r2SCAN+rVV10 run on initially bare rutile TiO2(110), after replacing 5.2 O per nm² by 2 Cl each, 1.15 nm² cell (remark: a rebuilt layer, which a real surface needn't reach; from a provisional projection; sensitive to the slab's thickness) finished: mean ICOHP of the intact back bonds to O before the modification (surface Ti bonded to 1 Cl of the added atoms) = -4.24 eV, mean ICOHP of the intact back bonds to O after the modification (surface Ti bonded to 1 Cl of the added atoms) = -4.51 eV
r2SCAN+rVV10 run on α-quartz SiO2(0001) surface bearing 9.7 geminal silanols per nm², with 0.7 OH per nm² then replaced by F, 1.44 nm² cell (remark: from a provisional projection) finished: mean ICOHP of the intact back bonds to O before the modification (surface Si bonded to 1 F of the added atoms) = -8.92 eV, mean ICOHP of the intact back bonds to O after the modification (surface Si bonded to 1 F of the added atoms) = -9.12 eV